HfGeTe4 [Cmc21] by r²SCAN+D4 -> net spin moment 0.00 μB per atom
Bi₂Ag₃K₂Rb [R3̄m, no. 166] by DFT (r2SCAN) -> net spin moment 0.00 μB per atom
Ta3Be2 [P4/mbm] by DFT-PBE -> net spin moment 0.00 μB per atom
WGe2 [Pnma] by DFT (r2SCAN) -> net spin moment 0.00 μB per atom